DFT results

* LiIrSe2 (space group R-3m), with the lattice vectors of LiIrS2: r2SCAN meta-GGA (remark: doubtful: two programs disagree under PBEsol) static εr 18.9
* SnGe3Si2N8 (space group R-3m): GGA-PBEsol (remark: doubtful) static εr 16.6
* Sr3Al2As4 (space group C2/c), under 0.5 GPa pressure: GGA-PBEsol (remark: doubtful) static εr 17.3
* LaYO4 (space group Cm): GGA-PBEsol static εr 14.7
* Ba5Ta4O15 (space group P-3m1): GGA-PBEsol static εr 39.9; vs measured: static permittivity = 28 (ceramic, at 5.55 GHz)
* K2LiScBr6 (space group I4/m): r2SCAN meta-GGA static εr 13.3
* CsSnSb (space group P3m1): GGA-PBEsol (remark: doubtful) static εr 17.3
* Al4GeO8 (space group C2/m), +1% uniaxial strain along [100]: r2SCAN meta-GGA static εr 8.3
* rubidium hexachlorotitanate (space group P-3m1): r2SCAN meta-GGA static εr 8.5
* LaZrNO2 (space group I212121): r²SCAN+D3(BJ) static εr 46.0
* LiYPdSn (space group F-43m): GGA-PBEsol (remark: doubtful) static εr 26.5
* Sr2AuP (space group Fm-3m): GGA-PBEsol (remark: doubtful) static εr 42.3
* InAl4SbAs4 (space group Imm2): GGA-PBEsol (remark: doubtful) static εr 13.1
* RbLiCl2 (space group P4/nmm): r²SCAN+D3(BJ) static εr 6.3
* InCdBiBr2Cl4 (space group C2): GGA-PBEsol static εr 14.8
* calcium pyrotantalate (space group P-1), with the lattice vectors of Ca2V2O7: GGA-PBEsol static εr 9.6; vs measured: unstrained Ca2Ta2O7 (monoclinic weberite polytype): static permittivity = 22.6 (ceramic, microwave frequency, corrected for porosity)
* Sc2InAlN4 (space group Pm), +1% strain applied along the [010] axis: r2SCAN meta-GGA static εr 12.4
* MgLa2TiO6 (space group C2/m), +1.2% strain applied along the [001] axis: GGA-PBEsol static εr 37.9; vs measured: unstrained La(Mg0.5Ti0.5)O3 (alloy, P21/c): static permittivity = 27 (ceramic, microwave frequency, sol-gel prepared)
* Rb2SeCl4I2 (space group I4/m): GGA-PBEsol static εr 10.2
* SrCaNCl (space group P63mc): r2SCAN meta-GGA static εr 13.1
* calcium ferrite-type CaAl2O4: r²SCAN+D3(BJ) static εr 10.9
* SrThBr6 (space group R-3), +2% isotropic strain within the (0001) plane: r2SCAN meta-GGA static εr 7.1
* CsRbAgSb (space group Ama2), +3% isotropic strain within the (001) plane: r2SCAN meta-GGA static εr 12.1
* ceria (CeO2) (space group Fm-3m), +4.5% [001]/[110] shear strain: PBEsol+D4 static εr 27.5; vs measured: unstrained CeO2 (cubic, Fm-3m): static permittivity = 26
* Ca3PbF8 (space group Pm-3m): GGA-PBEsol static εr 11.1
* Zn4InGaO7 (space group P63/mmc), -3.6% isotropic strain within the (11-20) plane: r2SCAN meta-GGA static εr 10.2
* BeZn4SeTe4 (space group Imm2), +1.5% biaxial strain in the (100) plane, other dimensions held: r2SCAN meta-GGA static εr 10.4
* BeZn2SSe2 (space group Imm2): GGA-PBEsol static εr 9.3
* ZnGa4P4S (space group R3m): GGA-PBEsol static εr 12.0
* SrAgO2 (space group C2/m): GGA-PBEsol (remark: doubtful) static εr 19.1
* BaCaIn2Al2Te8 (space group P422): r2SCAN meta-GGA static εr 12.3
* BaHN (space group I4mm): GGA-PBEsol static εr 20.2